| crystal | case | theory | remark | initial-state ΔBE(O 1s) vs. the O mean in the defect-free film [eV] | initial-state O 1s core-level shift (CLS) from the same atom's binding energy in the pristine structure [eV] |
|---|---|---|---|---|---|
| amorphous InGaZnO4 of low density (5.53 g/cm³) | O atom (bonded to 1 In, 1 Ga and 1 Zn; 3.23 Å from the defect) at interstitial H (charge +1; as a hydroxyl; nearest metals Ga at 2.3 Å, Ga at 2.3 Å, Zn at 2.5 Å, In at 2.9 Å and In at 3.0 Å) | r2SCAN meta-GGA | not checked against measurements; a learned potential made the glass; includes a lasting rearrangement of the glass; without the cell's charged background, about 0.2 eV higher per unit of positive charge; with the core hole its sign may differ | -0.37 | -0.11 |